Computed values

formula, symmetry, functional, first-neighbor distance r(As–As) [Å], Sc–S nearest-neighbor distance [Å]
ScAsS, "P4/nmm, tetragonal", DFT (r2SCAN), 2.60, 2.67